Q: What does r²SCAN with HSE06 band edges give for nitrogen at the selenium position in stannite Cu₂ZnSnSe₄ (optimal growth conditions for forming the defect)?
A: The formation energy with the Fermi level at midgap is 2.89 eV.

Q: What does r²SCAN with HSE06 band edges give for nickel at the indium position in orthorhombic AgInS₂ (optimal growth conditions for forming the defect) (remark: further charges may be stable)?
A: The formation energy with the Fermi level at midgap is 0.86 eV.

Task: estimate the r²SCAN+rVV10 with HSE06 band edges result for interstitial H in Sn(IO3)4 [P-1] (in equilibrium with the phases into which the crystal would decompose) (remark: further charges may be stable).
Answer: formation energy with the Fermi level at midgap 1.00 eV

Q: What does r²SCAN with HSE06 band edges give for nitrogen at the arsenic position in monoclinic ZnAs₂ (Wyckoff 4e, fractional coordinates (0.07, 0.74, 0.89), defect formation energy minimized over allowed chemical potentials)?
A: The formation energy with the Fermi level at midgap is 2.01 eV.

Q: What does r²SCAN with HSE06 band edges give for lithium at the beryllium position in Be₂TeS [I-42d, tetragonal] (optimal growth conditions for forming the defect) (remark: further charges may be stable)?
A: The formation energy with the Fermi level at midgap is 0.45 eV.

Q: What does r²SCAN+rVV10 with HSE06 band edges give for chromium at the strontium position in Sr₅SeS₄ [C2/m, monoclinic] (4i site at (0.2, 0, 0.8), under the growth conditions most favorable for the defect)?
A: The formation energy with the Fermi level at midgap is 1.38 eV.

Q: What does r²SCAN+rVV10 with HSE06 band edges give for hydrogen at an interstitial site in sodium samarium selenide NaSmSe₂ [R-3m, rhombohedral] (optimal growth conditions for forming the defect)?
A: The formation energy with the Fermi level at midgap is 1.85 eV.

Task: estimate the r²SCAN with HSE06 band edges result for gallium at the silicon position in orthorhombic FeSi₂ (at (0.13, 0.23, 0.45), Wyckoff 16g, synthesis conditions most conducive to this defect).
Answer: formation energy with the Fermi level at midgap 0.33 eV

Task: estimate the r²SCAN with HSE06 band edges result for Al on Te's site in TeO2 [Fdd2] (in the growth that favours it most) (remark: further charges may be stable).
Answer: formation energy with the Fermi level at midgap 1.13 eV

Q: What does r²SCAN with HSE06 band edges give for aluminum at the zinc position in defect spinel Zn₂Ti₃O₈ (optimal growth conditions for forming the defect) (remark: further charges may be stable)?
A: The formation energy with the Fermi level at midgap is -0.99 eV.

Q: What does r²SCAN with HSE06 band edges give for a vacancy on the oxygen sublattice in GeTa₂O₆ [Cc, monoclinic] (Wyckoff position 4a at (0.42, 0.42, 0.08), chemical potentials most favourable to the defect)?
A: The formation energy with the Fermi level at midgap is 1.88 eV.

Task: estimate the r²SCAN+rVV10 with HSE06 band edges result for carbon at the oxygen position in bismuth tungsten oxide Bi₆WO₁₂ [R-3, rhombohedral] (at (0.04, 0.17, 0.88), Wyckoff 18f, defect E_form minimized over allowed chemical potentials) (remark: further charges may be stable).
Answer: formation energy with the Fermi level at midgap 5.01 eV